DFT results

DD-PBE0 on HSE06 geometries predicts that C on O's site next to Ga on Zr's site in monoclinic ZrO2 [P21/c] (charge +2, spin 1/2, on the O site with 3 Zr at a mean 2.09 Å, about C1 symmetry, nucleus: Zr with 7 O at 2.05 to 2.28 Å, 3.11 Å from the atom with the most spin) (remark: the isotropic part is numerically unsure by about 3 MHz; the isotropic part lacks core polarization) has an isotropic hyperfine parameter a for zirconium-91 of -11.0 MHz.